compound  space group  system  theory  result
GaAl2Te3  C2/m  -  r2SCAN+D4  volume per atom 31.6 Å³/atom
GaAl2N2P  Cm, No. 8  -1.2% (100) biaxial strain  PET-OMat-S (machine-learned potential)  volume per atom 13.5 Å³/atom
Fe3GaSi2  P6/mmm, No. 191  ε_biax = +1.6% in the (0001) plane, all other strains zero  LDA  calculated bandgap 0.00 eV
ZrPdIn  P6_3/mmc, No. 194  -  r²SCAN  E_form -0.65 eV/atom
antiperovskite Ca3NBi  Pm-3m  at 2 GPa  B3LYP  calculated lowest direct bandgap 1.553 eV
Pb4SnS4Se  R-3m, No. 166  -  rev-vdW-DF2  volume per atom 27.8 Å³/atom
CdGePSb  I2_12_12_1, No. 24  -  PET-OMat-S+D3(BJ) (machine-learned potential)  volume per atom 26.5 Å³/atom
YNi2GeAs  I4mm, No. 107  -  PET-OMat-S (machine-learned potential)  E_form -0.74 eV/atom